Crystal, Space group, System, expt., Theory, Result
La2BaP, R3m, -, -, r2SCAN+rVV10, ρ × λ (worst axis) 464 ×10⁻¹⁶ Ω m²
RhCo2Y6, C2/m, -, -, r²SCAN, smallest cobalt–cobalt separation d_min 2.12 Å; nearest-neighbour bond length d(Y–Co) 2.72 Å; nearest-neighbour bond length d(Y–Rh) 2.82 Å
WRb2Cl6, C2/m, -, -, HSE06, theoretical direct gap Eg^dir 1.46 eV
Sn4InS5, I4/m, -, -, r²SCAN, density of states at the Fermi level 0.17 per eV per atom
Ag6Mg5Ge, Immm, -, -, r²SCAN, elastic tensor component C11 121 GPa; elastic tensor component C12 72.8 GPa; elastic tensor component C13 25.0 GPa; elastic tensor component C22 78.4 GPa; elastic tensor component C23 68.8 GPa; elastic tensor component C33 122 GPa
InCu2Lu2, P4/mbm, -, -, r²SCAN, mean Bader basin volume V_Bader of Lu 15.5 Å^3; mean Bader basin volume V_Bader of Cu 20.1 Å^3; mean Bader basin volume V_Bader of In 27.1 Å^3
strontium ferrate(IV) (SrFeO3), C2/m, -, "SrFeO3 (Pm-3m): ordered moment 0.3 μB (for O, approximate value, neutron diffraction); SrFeO3 (cubic perovskite, Pm-3m): ordered moment 2.7 μB (for Fe, spiral order, near-stoichiometric oxygen)", HSE06, largest magnitude of the magnetisation integrated over one Fe-centred atomic sphere 3.78 Bohr magnetons; largest magnitude of the magnetisation integrated over one O-centred atomic sphere 0.23 Bohr magnetons
InAgGe2O6, C2/c, -, -, r²SCAN, mean Bader basin volume V_Bader of Ag 17.0 Å^3; mean Bader basin volume V_Bader of In 12.0 Å^3; mean Bader basin volume V_Bader of Ge 8.1 Å^3; mean Bader basin volume V_Bader of O 14.2 Å^3
Li6Np2O7, P-1, -, -, r2SCAN+U, volume 12 Å³/atom
BiGaSr2P, P2_1/m, -, -, r2SCAN+rVV10, abs(CQ) for Bi 408 MHz; frequency of the uppermost Bi NQR line 66.1 MHz; electric field gradient Vzz at P 5.25 ×10²¹ V/m²; EFG asymmetry (P) 0.58
TiZnY2O6, R3, -, -, r2SCAN shifted to the HSE06 gap, n∞ 2.05; electronic dielectric constant 4.21; index of refraction at 589 nm 2.10; birefringence in the long-wavelength limit 0.063; birefringence at a wavelength of 589 nm 0.067; constringence 34
GaMnCrMo, F-43m, -, -, r²SCAN, volume 14 Å³/atom
CrMnGeF6, Cc, -, -, r2SCAN+U, bulk-to-shear modulus ratio 1.63; longitudinal wave velocity 2.78 km/s; transverse sound velocity 1.61 km/s; vm 1.79 km/s; ΘD 214 K; minimal lattice thermal conductivity (k_min) 0.54 W m⁻¹ K⁻¹
BaCaAg2In2, P-3m1, -, -, r²SCAN, Ba 5p orbital occupancy per atom 6.0; mean energy of the filled barium 5p states measured from the Fermi level -14.10 eV; Ag 4d orbital occupancy per atom 9.8; mean energy of the filled silver 4d states measured from the Fermi level -4.84 eV; In 5s orbital occupancy per atom 1.6; mean energy of the filled indium 5s states measured from the Fermi level -5.36 eV
Ba2CuOsO6, I4/mmm, -, -, r2SCAN+U, on-site magnetic moment m_Cu 0.70 Bohr magnetons; on-site magnetic moment m_Os 0.84 Bohr magnetons
Ir2SnS5, P2/m, recoil-free γ-ray resonance absorption by iridium-193, -, r2SCAN+rVV10, ⟨δ⟩ relative to Ir metal -0.43 mm/s